Within LDA+SOC, the (111) surface plane of In₂Rh (Fm3̄m, cubic) (t_film = 14.5 Å) (remark: doubtful) is found to have a density of states within about 0.2 eV of the Fermi level of 0.611 states/eV per atom. Mn3Ga2Al2 (C2/m) was studied in r2SCAN, where its density of states within about 0.2 eV of the Fermi level equals 0.530 states/eV per atom, its spin polarisation near the Fermi level equals -30.08 % and its largest spin moment on one atom equals 3.084 μB. Within PBEsol, the (101) surface of MgSc5Ni4 (P4/mmm) (12.4 Å film) is found to have a density of states within about 0.2 eV of the Fermi level of 0.830 states/eV per atom. Ni2Si (P-62m) was studied in HSE03, where its density of states within about 0.2 eV of the Fermi level equals 0.220 states/eV per atom. Within HSE12s, the (100) surface plane of NiCaSi₃ (I4mm, tetragonal) (t_film = 4.0 Å) (remark: doubtful) is found to have a density of states within about 0.2 eV of the Fermi level of 0.396 states/eV per atom. Within PBEsol, the (100) surface plane of Al₄Ti₂Y (I4/mmm, tetragonal) (t_film = 6.8 Å) is found to have a density of states within about 0.2 eV of the Fermi level of 1.188 states/eV per atom. HfSnSSe3 (Pm) was studied in MS-B86bl, where its density of states within about 0.2 eV of the Fermi level equals 0.157 states/eV per atom. Ga₅CuTi₄ (P4/m, tetragonal) was studied in r2SCAN+D3(BJ)-ATM, where its density of states within about 0.2 eV of the Fermi level equals 0.563 states/eV per atom. Within r2SCAN, RhSr₂BaO₅ (Immm, orthorhombic) is found to have a density of states within about 0.2 eV of the Fermi level of 0.272 states/eV per atom, a spin polarisation near the Fermi level of -78.55 % and a largest spin moment on one atom of 0.566 μB. Within r2SCAN, the (110) surface plane of CuAg₉ (P4/m, tetragonal) (t_film = 4.5 Å) (remark: doubtful: the k-mesh, or the interpolation on it, may be too coarse) is found to have a density of states within about 0.2 eV of the Fermi level of 0.232 states/eV per atom. Ga₂BaGe₂ (Cmcm, orthorhombic) was studied in r2SCAN, where its density of states within about 0.2 eV of the Fermi level equals 0.118 states/eV per atom. Within r2SCAN+rVV10, the (001) surface plane of Zn₃NiPt (C2/c, monoclinic) (t_film = 4.3 Å) (remark: doubtful) is found to have a density of states within about 0.2 eV of the Fermi level of 0.469 states/eV per atom. The (0001) surface plane of Mo₅Ti₂ (R3̄m, rhombohedral) (t_film = 12.7 Å) was studied in r2SCAN, where its density of states within about 0.2 eV of the Fermi level equals 0.862 states/eV per atom. Within HSE06, a (100) slab of TaSiP (approximately 8 Å thick, indexed in the ordered unit cell, with W on the outermost Ta sites) is found to have a density of states within about 0.2 eV of the Fermi level of 0.181 states/eV per atom. The (100) surface plane of GaAg₂SrSi (I4mm, tetragonal) (t_film = 8.9 Å) was studied in HSE06, where its density of states within about 0.2 eV of the Fermi level equals 0.248 states/eV per atom. Within PBEsol, TiHf₃As₄ (P3m1, trigonal) is found to have a density of states within about 0.2 eV of the Fermi level of 0.308 states/eV per atom, a shear modulus (Hill average) of 72.78 GPa, a Young's modulus (Hill average) of 184.8 GPa, an elastic constant C11 of 191.6 GPa, an elastic constant C12 of 93.72 GPa and an elastic constant C13 of 105.0 GPa. The (001) surface of Ru2O5 (C2/m) (9.7 Å film) was studied in WC, where its density of states within about 0.2 eV of the Fermi level equals 0.607 states/eV per atom. Within r2SCAN, LaFe2Si (R-3m) is found to have a density of states within about 0.2 eV of the Fermi level of 0.732 states/eV per atom, a mean Fermi velocity of 3.599 10⁵ m/s, a spin polarisation near the Fermi level of -12.89 % and a largest spin moment on one atom of 2.181 μB. Within r2SCAN-L, CoSc₂Si₂ (P4/mbm, tetragonal) is found to have a density of states within about 0.2 eV of the Fermi level of 0.722 states/eV per atom. Within PBEsol, Pt₃Ba₂ (Cmce, orthorhombic) is found to have a density of states within about 0.2 eV of the Fermi level of 0.321 states/eV per atom, a shear modulus (Hill average) of 26.90 GPa, a Young's modulus (Hill average) of 72.63 GPa, a Poisson's ratio (Hill average) of 0.350, a longitudinal speed of sound in a polycrystal of 3.151 km/s and a transverse speed of sound in a polycrystal of 1.514 km/s. The (101̄0) surface plane of Sc₈Te (P6̄2m, hexagonal) (t_film = 21.7 Å) was studied in HSE06, where its density of states within about 0.2 eV of the Fermi level equals 0.749 states/eV per atom. SnScY (P4/nmm, tetragonal) was studied in BEEF-vdW, where its density of states within about 0.2 eV of the Fermi level equals 0.975 states/eV per atom. Within r2SCAN+D3(BJ)-ATM, the (110) surface of Sc3BiTe2 (I4/mmm) (11.7 Å film) is found to have a density of states within about 0.2 eV of the Fermi level of 0.637 states/eV per atom. Within r2SCAN, the (110) surface plane of Cu₂NbZr₃ (P4/mmm, tetragonal) (t_film = 9.3 Å) is found to have a density of states within about 0.2 eV of the Fermi level of 1.155 states/eV per atom.